DFT results

HfPtSi2 (space group Pmc21), (010) surface, 6.8 Å film by r²SCAN → mean density of states in a window of roughly ±0.2 eV centred on EF 0.640 states/eV per atom